According to r²SCAN+SOC, the (101) surface of Nb5Ga3 (I4/mcm) (4.5 Å film) has a work function of 4.14 eV.
According to PBEsol, a slab cut parallel to the (001) plane of CuNiTe (≈12-Å-thick layer, indices in the ordered crystal's lattice basis) has a work function of 4.28 eV.
At the HSE06 level, a (110) film of Nb4Mo (about 10 Å thick ({310} on the underlying cubic axes), with Ni for the outermost Nb) shows a work function of 4.06 eV.
At the rVV10 level, a neutral Te-on-Sb antisite (next to 2 Se and 4 Te) in a sheet of Sb2SeTe2 (20-atom cell) shows a work function of 4.67 eV.